Simulation summary

Compound; Symmetry; Functional; Result
palladium tin germanide Pd8SnGe2; Immm; r²SCAN; "Ge 4s orbital occupancy per atom 1.4; band center ε_4s − E_F of occupied Ge states -9.35 eV; Ge 4p orbital occupancy per atom 2.7; band center ε_4p − E_F of occupied Ge states -4.20 eV"
francium potassium selenide FrK3Se2; Pmc21; r²SCAN+rVV10; "EFG V_zz (Fr) 14.2 ×10²¹ V/m²; asymmetry parameter of the electric field gradient at Fr 0.03"